Computed values

[r2SCAN+rVV10] C8HKN4O2 (P21/c, #14): shortest N–H bond length = 1.02 Å, shortest C–N bond length = 1.16 Å, shortest C–O bond length = 1.22 Å, shortest C–C distance = 1.39 Å, shortest K–O bond length = 2.77 Å
[r2SCAN] DyCoGe (Pnma, #62): heat of formation = -0.65 eV per atom